DFT results

compound; symmetry; theory; remark; energy relative to the composition-weighted average of BaLaN and BaNdN in their P4/nmm forms [meV per atom]
Ba4LaNd3N4; I4mm; HSE12; doubtful: it includes the strain energy of another functional's geometry; -202.6